First-principles data

DFT-PBE gives Hf<sub>2</sub>TaFe<sub>3</sub>Sb<sub>3</sub> [No. 44] a formation energy from the elements of -0.34 eV/atom.
DFT-HSE06 gives Li4ZnF6 [C2] a computed band-gap energy of 8.67 eV.
r²SCAN+rVV10 predicts that LiSbF4 [I41/a] has a computed lowest direct bandgap of 4.46 eV.
DFT-HSE06 predicts that PaNF<sub>2</sub> [No. 63] has a computed lowest direct bandgap of 3.75 eV.
HSE06+D3 predicts that BiCdO2Cl [P21/m] has a computed band-gap energy of 4.19 eV.
r²SCAN+D4 gives PSI<sub>3</sub> [No. 11] a formation energy from the elements of -0.05 eV/atom.
r²SCAN+D4 predicts that C<sub>3</sub>H<sub>7</sub>O<sub>3</sub>Br [No. 1] (no spin) has a formation energy from the elements of -0.40 eV/atom.
a fit to the RPA's screening (on r²SCAN's bands) gives Li<sub>2</sub>BeH<sub>4</sub> [No. 14] a reciprocal screening length of 1.16 Å⁻¹.
r²SCAN+rVV10 predicts that SnSe [Cmc21] has a computed band-gap energy of 0.74 eV. As measured, SnSe (phase not stated) has a band gap of 0.9 eV (indirect, bulk).
r²SCAN+rVV10 gives CrVAs2O6 [P-31c] (remark: the magnetic order is undecided) a magnetization of 0.00 T.
DFT-HSE06 gives K3TlV2O8 [P-3m1] a computed band-gap energy of 4.15 eV.
DFT-r2SCAN predicts that Lu<sub>2</sub>In<sub>2</sub>Hf<sub>3</sub>O<sub>12</sub> [No. 2] has a formation energy from the elements of -3.28 eV/atom.
DFT-r2SCAN gives SrCa3Mg2P4 [P21] a formation energy from the elements of -1.20 eV/atom.
DFT-r2SCAN predicts that MgBe2As2 [P-3m1] has a volume per atom of 15.9 Å^3/atom.
DFT-PBE predicts that CaRh<sub>2</sub>B<sub>2</sub> [No. 70] has a shear modulus μ of 53.2 GPa and an elastic modulus of 143 GPa.
DFT-r2SCAN predicts that NdH₂F [#225] (remark: 4f moments left out) has a magnetic moment of 0.00 Bohr magnetons per atom.